First-principles data

- Ni2Ta(001) surface (I4/mmm), nonmagnetic calculation: r²SCAN work function φ 5.1 eV
- ScNb4C4 (I4/m), (100) surface: r²SCAN work function φ 3.3 eV
- TaNbB (Cmcm), (041) surface: r2SCAN+rVV10 work function φ 5.0 eV
- C3NbTi5(10-1) surface (C2/m): r2SCAN+rVV10 work function φ 3.5 eV
- DyNi4Si(201) surface (Cmmm), nonmagnetic calculation: r²SCAN work function φ 4.2 eV
- Nb5W3(11-20) surface (R-3m): r²SCAN work function φ 4.6 eV
- Ga3PrZn(112) surface (I-4m2): r²SCAN work function φ 4.1 eV
- A15 SnZr3(221) surface: r²SCAN work function φ 3.6 eV
- RuZr3(100) surface (I-42m): r²SCAN work function φ 3.5 eV
- CoMg2Zn3(11-20) surface (R-3m): r²SCAN work function φ 4.1 eV
- C4Nb3Sc(201) surface (Cmmm): r²SCAN work function φ 3.6 eV
- Sc6Zr2N (C2/c), (24-1) surface: r²SCAN work function φ 3.5 eV
- GaHf3N2(10-12) surface (P6_3/mmc): r²SCAN work function φ 3.5 eV
- NbGeAs (P4/nmm), (001) surface: r²SCAN work function φ 5.2 eV
- Zr2Pd3Cd (P4mm), (110) surface: r²SCAN work function φ 4.3 eV
- MoW6(11-20) surface (R-3): r²SCAN work function φ 4.4 eV